First-principles data

transition-state theory on r²SCAN+rVV10 gives the reaction O-AlMeCl* + H → O-AlMe* + HCl (ligand's removal by a hydrogen atom; following O-H* + AlMe2Cl → O-AlMeCl* + CH4; the grafted Al is bonded to one O and one OH of the surface) on α-cristobalite SiO₂(101) slab with 4.9 single Si–OH groups per square nanometer of surface (1.63 nm² cell) (remark: not checked against measurements) a log10(r/s⁻¹) per free site from the gas at 1 Torr and 100 °C of -8.7, a log10(r/s⁻¹) per free site from the gas at 1 Torr and 200 °C of -5.7, a log10(r/s⁻¹) per free site from the gas at 1 Torr and 300 °C of -3.7 and a log10(r/s⁻¹) per free site from the gas at 1 Torr and 400 °C of -2.4.